a shorted capacitor of polar (Pca21) ZrO2 (001) between Mo(110) electrodes, 8 cation planes thick, bcc Mo strained to fit the film, abrupt single-domain model, polarization counted from cubic fluorite
functional: r2SCAN+rVV10
remark: not checked against measurements
lower principal strain of the electrode to fit the film (positive if tensile): 1.2 %
higher principal strain of the electrode to fit the film (positive if tensile): 3.0 %

short-circuited VN(111)/Hf₀.₅Zr₀.₅O₂(111)/VN(111) capacitor with a ferroelectric Pca2_1 film and V-terminated electrodes, ordered alloy, 6 cation layers thick, VN (NaCl structure) strained to the film's in-plane lattice, single-domain state, abrupt interfaces, polarization zero at cubic fluorite
functional: r2SCAN+rVV10
remark: not checked against measurements
lower principal strain of the electrode to fit the film (positive if tensile): -6.9 %
higher principal strain of the electrode to fit the film (positive if tensile): -4.4 %